Compound  Space group  Case  Method  Remark  Result
cubic intermetallic MgZrCu4  No. 216  -  WC  -  density of states within about 0.4 eV of the Fermi level 0.495 states/eV per atom
orthorhombic intermetallic HfAuIn  No. 63  Zn_Au center, sublattice concentration 1/10  HSE06  doubtful: it includes the strain energy of another functional's geometry  substitution energy 1.01 eV
Pd  R-3m  (0001) surface, 4.5 Å film  PBEsol  -  density of states within about 0.2 eV of the Fermi level 2.307 states/eV per atom
LaNbO4  P2/c  (010) surface, 17.0 Å film  PBEsol  -  surface energy 1.14 J/m²
Ti2VC  P63/mmc  neutral C vacancy, 32-atom cell, from the pure elements  PBEsol  doubtful: the cells may differ in a second way, such as a distortion that only some of them made, so their differences needn't come from the stated change  defect formation energy 1.84 eV
TiTa3NbC4  Cm  -  HSE06  -  density of states within about 0.4 eV of the Fermi level 0.305 states/eV per atom
tetragonal intermetallic Ti2Bi  No. 139  -  HSE06  -  calculated band gap 0.00 eV
tetragonal intermetallic WPd2Ag  No. 123  neutral Ag_Pd center, cell size N_atoms = 32  PBEsol  -  density of states within about 0.4 eV of the Fermi level 0.528 states/eV per atom
triclinic AlGaLi2SeTe3  No. 1  -  MACE-MPA-0+D3(BJ) (machine-learned potential)  -  volume 27.1 Å³ per atom
Mg2TiGeN4  Pmn21  -  r²SCAN  -  hole mass (harmonic mean over directions) 1.492 m_e
Cu3Au-type MnNi3  -  (311) face, 4.2 Å slab  HSE06  -  net moment 1.62 μB per atom
TaRh2  Cmmm  -  rev-vdW-DF2  -  density of states within about 0.2 eV of the Fermi level 0.506 states/eV per atom
orthorhombic intermetallic Ta2RhCo  No. 47  -  PBEsol  -  elastic Debye temperature 263.1 K
orthorhombic strontium lead fluoride (SrPb2F6)  No. 71  (001) face, 6.2 Å slab  HSE06  -  ionization potential 7.03 eV
Ga3AlTeSe3  P3m1  Br substituting for Te (next to 3 Al), 1 in 6  r²SCAN+D3(BJ)-ATM  -  substitution energy 0.50 eV
triclinic AlAsIn5N5  No. 1  -  r²SCAN  -  density of states within about 0.4 eV of the Fermi level 0.062 states/eV per atom
tetragonal intermetallic CaPd4Bi2  No. 136  (100) face, 12.0 Å slab  TM  -  density of states within about 0.2 eV of the Fermi level 0.626 states/eV per atom
Al2Te3  Cc  Pb substituting for Al (site 2 of 2), 1 in 24  r²SCAN  -  lattice constant a 7.344 Å; lattice constant b 12.94 Å; lattice constant c 7.302 Å; mean distance from the doped site to its 4 nearest neighbours 3.006 Å; change in volume per atom 1.303 %
hexagonal lanthanum nickel phosphide (LaNiP)  No. 194  O_P center, sublattice concentration 1/12  PBEsol  -  substitution energy 0.25 eV
triclinic scandium sulfide (Sc3S4)  No. 2  P_S center (4-fold site), sublattice concentration 1/16  r²SCAN+D3(BJ)-ATM  -  density of states within about 0.4 eV of the Fermi level 0.261 states/eV per atom
tetragonal O3PbTi  No. 99  Pt_Ti center, sublattice concentration 1/6  r²SCAN+SOC  -  substitution energy 8.78 eV
trigonal intermetallic La3Rh2CuIn3  No. 157  neutral La_In center, 27-atom host supercell, chemical potentials taken from the elemental phases  r²SCAN  -  defect formation energy 0.75 eV
orthorhombic intermetallic Pt2Cu  No. 63  (100) face, 3.8 Å slab  PBEsol  -  surface energy 2.13 J/m²
monoclinic As2Ga3InN2  No. 8  (010) face, 7.2 Å slab  PBEsol  -  ionization potential 4.86 eV
CaCu2GaGe  Imm2  -  optB86b-vdW  -  density of states within about 0.4 eV of the Fermi level 0.375 states/eV per atom
triclinic Cl2PtTe  No. 2  free-standing 2D crystal, N = 2 layers  TASK  -  ionization potential 7.17 eV
AlC2Zr3 MAX phase  No. 194  In_Zr center (6-fold site), sublattice concentration 1/18  r²SCAN  -  lattice constant a 3.342 Å; lattice constant c 19.93 Å; mean distance from the doped site to its 6 nearest neighbours 2.467 Å; change in volume per atom 0.411 %
intermetallic Y3Zn2Ga  -  (110)-oriented slab, about 8 Å thick, with aluminum in place of the outermost gallium  HSEsol  -  density of states within about 0.2 eV of the Fermi level 0.592 states/eV per atom
ZnWO4  P2/c  S substituting for O (2-fold site), 1 in 16  HSE06  doubtful: it relaxed to a cell whose proportions differ from the given one's by over 8%  calculated widest gap near the Fermi level 3.994 eV; calculated gap between filled and empty levels 3.994 eV
Mg3Y3PtGa2  P31m  neutral Y-on-Mg antisite, 27-atom cell  PBEsol  -  density of states within about 0.4 eV of the Fermi level 0.664 states/eV per atom
chromium germanide (CrGe)  -  (10-10)-oriented slab, approximately 12 Å thick  BEEF-vdW  -  work function 4.72 eV
pyrite-type IrO2  -  C_O center, sublattice concentration 1/16  r²SCAN  -  density of states within about 0.4 eV of the Fermi level 0.567 states/eV per atom